{"formula": "CaZn2MnN16H32Cl8", "sg": "P2/m", "xc": "r2SCAN+rVV10", "remark": "the magnetic order is undecided", "largest atomic moment [μB]": 4.25}
{"formula": "TcSn15Ge31Si16O", "sg": "P1", "xc": "r2SCAN", "remark": "the magnetic order is undecided", "largest atomic moment [μB]": 2.25, "magnetisation [T]": 0.02, "lead of parallel spins over the best other order [meV per magnetic atom]": 0.0}
{"formula": "Li2V7Si4S16", "sg": "P1", "xc": "r2SCAN+rVV10", "largest atomic moment [μB]": 2.36, "magnetisation [T]": 0.00, "lead of parallel spins over the best other order [meV per magnetic atom]": -26}
{"formula": "perovskite NdCuO3", "sg": "Pnma", "xc": "r2SCAN", "remark": "4f moments left out", "largest atomic moment [μB]": 0.73, "magnetisation [T]": 0.00, "lead of parallel spins over the best other order [meV per magnetic atom]": -115}
{"formula": "Cu2ReO5", "sg": "C2/m", "xc": "HSE06", "remark": "the magnetic order is undecided", "largest atomic moment [μB]": 0.70, "magnetisation [T]": 0.10}
{"formula": "GeV2O4(OH)2", "sg": "Pnma", "xc": "r2SCAN+U", "largest atomic moment [μB]": 1.50, "magnetisation [T]": 0.00, "lead of parallel spins over the best other order [meV per magnetic atom]": -30}
{"formula": "Fe6AlGe", "sg": "P4/mmm", "xc": "r2SCAN", "largest atomic moment [μB]": 2.65, "magnetisation [T]": 1.77, "size of the spin polarisation at Fermi level [%]": 26, "lead of parallel spins over the best other order [meV per magnetic atom]": 115}
{"formula": "K8FeSb7S16", "sg": "C2", "xc": "r2SCAN+rVV10", "remark": "the magnetic order is undecided", "largest atomic moment [μB]": 3.62, "magnetisation [T]": 0.06, "lead of parallel spins over the best other order [meV per magnetic atom]": -1}
{"formula": "Ba4Ir3O12", "sg": "R-3m", "xc": "r2SCAN", "largest atomic moment [μB]": 0.82, "magnetisation [T]": 0.00, "lead of parallel spins over the best other order [meV per magnetic atom]": -33}
{"formula": "Co3Zn4", "sg": "P-3m1", "xc": "r2SCAN", "remark": "the magnetic order is undecided", "largest atomic moment [μB]": 2.01, "magnetisation [T]": 0.00, "size of the spin polarisation at Fermi level [%]": 0.00, "lead of parallel spins over the best other order [meV per magnetic atom]": -1}
{"formula": "ScMo4N6", "sg": "P-31m", "xc": "r2SCAN", "largest atomic moment [μB]": 1.21, "magnetisation [T]": 0.00, "lead of parallel spins over the best other order [meV per magnetic atom]": -172}
{"formula": "LuHf2TiRu2Ir2", "sg": "R-3m", "xc": "r2SCAN", "remark": "the magnetic order is undecided", "largest atomic moment [μB]": 0.13, "magnetisation [T]": 0.03, "size of the spin polarisation at Fermi level [%]": 29, "lead of parallel spins over the best other order [meV per magnetic atom]": 0.0}
{"formula": "Fe8VO3(PO4)(P2O7)3", "sg": "P1", "xc": "r2SCAN+U", "largest atomic moment [μB]": 3.43, "magnetisation [T]": 0.00, "lead of parallel spins over the best other order [meV per magnetic atom]": -2}
{"formula": "KNi4O8", "sg": "R-3m", "xc": "r2SCAN+U", "remark": "the magnetic order is undecided", "largest atomic moment [μB]": 0.91, "magnetisation [T]": 0.07}
{"formula": "FeNi6Al", "sg": "P4/mmm", "xc": "r2SCAN", "largest atomic moment [μB]": 3.20, "magnetisation [T]": 0.85, "size of the spin polarisation at Fermi level [%]": 48, "lead of parallel spins over the best other order [meV per magnetic atom]": 25}
{"formula": "Sc4Co4Ge7", "sg": "I4/mmm", "xc": "r2SCAN", "largest atomic moment [μB]": 0.77, "magnetisation [T]": 0.00, "size of the spin polarisation at Fermi level [%]": 0.00, "lead of parallel spins over the best other order [meV per magnetic atom]": -10}
{"formula": "TbFeB4", "sg": "Pbam", "xc": "r2SCAN", "remark": "4f moments left out; the magnetic order is undecided", "largest atomic moment [μB]": 1.64, "magnetisation [T]": 0.30, "size of the spin polarisation at Fermi level [%]": 33, "lead of parallel spins over the best other order [meV per magnetic atom]": 1}
{"formula": "Ni2CuAl", "sg": "P-3m1", "xc": "r2SCAN", "remark": "the magnetic order is undecided", "largest atomic moment [μB]": 0.27, "magnetisation [T]": 0.08, "size of the spin polarisation at Fermi level [%]": 46, "lead of parallel spins over the best other order [meV per magnetic atom]": 1}
{"formula": "Ti26Pd27Sn25", "sg": "R3", "xc": "r2SCAN", "remark": "the magnetic order is undecided", "largest atomic moment [μB]": 0.37, "magnetisation [T]": 0.02, "lead of parallel spins over the best other order [meV per magnetic atom]": 0.0}
{"formula": "CmTi2O6", "sg": "C2/m", "xc": "r2SCAN+U", "largest atomic moment [μB]": 5.70, "magnetisation [T]": 0.62}
{"formula": "LiNi2ScO4", "sg": "Cmmm", "xc": "r2SCAN+U+rVV10", "largest atomic moment [μB]": 1.66, "magnetisation [T]": 0.00, "lead of parallel spins over the best other order [meV per magnetic atom]": -121}
{"formula": "Pd48Zn6As", "sg": "Pmm2", "xc": "r2SCAN", "remark": "the magnetic order is undecided", "largest atomic moment [μB]": 0.45, "magnetisation [T]": 0.11, "size of the spin polarisation at Fermi level [%]": 29, "lead of parallel spins over the best other order [meV per magnetic atom]": 0.0}
{"formula": "PuBO3", "sg": "R-3c", "xc": "r2SCAN", "remark": "the magnetic order is undecided", "largest atomic moment [μB]": 4.47, "magnetisation [T]": 0.88, "lead of parallel spins over the best other order [meV per magnetic atom]": 1}
{"formula": "Sc12Co6Pb", "sg": "Im-3", "xc": "r2SCAN", "largest atomic moment [μB]": 0.67, "magnetisation [T]": 0.01, "size of the spin polarisation at Fermi level [%]": 13, "lead of parallel spins over the best other order [meV per magnetic atom]": 5}